Computed values

PET-OMat-S (machine-learned potential) run on Sn3Pb3SeSTe4 [Pm], SL with (m, n) = (1, 1) finished: formation energy from the elements = -0.4 eV per atom
MACE-MPA-0 (machine-learned potential) run on Zr2PtCo3Si2Ge2 [Pm], SL with (m, n) = (2, 2) finished: formation energy from the elements = -0.7 eV per atom
DFT-PBEsol run on NbW2Al [P4/mmm] finished: formation energy from the elements = 0.1 eV per atom
hybrid DFT (HSE06) run on Ta2Pd5Ir5 [P2/c], SL with (m, n) = (2, 2) finished: formation energy from the elements = -0.4 eV per atom
DFT-PBEsol run on AlB2 [P6/mmm] finished: formation energy from the elements = -0.1 eV per atom; vs observed: formation enthalpy -66.94 kJ/mol (298 K)
MACE-MPA-0+D3(BJ) (machine-learned potential) run on Hg3ZnSeSTe2 [P3m1], 3 + 3 superlattice finished: formation energy from the elements = -0.2 eV per atom
PET-OMat-S (machine-learned potential) run on YSiGe [P2/c], SL with (m, n) = (2, 2) finished: formation energy from the elements = -0.5 eV per atom
hybrid DFT (HSE06) run on Mo3Rh [Pm-3n] finished: formation energy from the elements = 0.0 eV per atom
BLYP run on ZrTiMn4 [F-43m] (remark: doubtful: it includes the strain energy of another functional's geometry) finished: formation energy from the elements = -0.2 eV per atom
LAK run on KZrO3 [C2/m] (remark: doubtful: it includes the strain energy of another functional's geometry) finished: formation energy from the elements = -2.8 eV per atom
DFT (r2SCAN) run on MgCu2SnS4 [P-42m] finished: formation energy from the elements = -0.7 eV per atom
DFT (r2SCAN) run on Sr3Pb3N2Bi2 [P-3m1], SL with (m, n) = (2, 2) finished: formation energy from the elements = -0.5 eV per atom